## NdRu2P2 (space group I4/mmm)
r2SCAN results
mean Bader effective charge Q_B of Nd: 1.63 e
mean Bader effective charge Q_B of Ru: -0.24 e
mean Bader effective charge Q_B of P: -0.57 e